## AlN (aluminium nitride) (P6₃mc), wurtzite structure, in shear on (10-11) along [-12-10], other stresses relaxed
r²SCAN results
deformation energy (1.4% strain in shear): 0.8 meV per atom
deformation energy (3.5% strain in shear): 5.3 meV per atom
deformation energy (7% strain in shear): 20.9 meV per atom
deformation energy (10.5% strain in shear): 46.4 meV per atom
deformation energy (14% strain in shear): 80.8 meV per atom
deformation energy (17.5% strain in shear): 123.1 meV per atom